4H-CSi, nickel interstitial by DD-RSH-CAM → distance between Ni and its nearest neighbor C in the +2 charge state 2.08 Å, distance between Ni and its nearest neighbor C in the +1 charge state 1.95 Å, distance between Ni and its nearest neighbor C in the 0 charge state 1.98 Å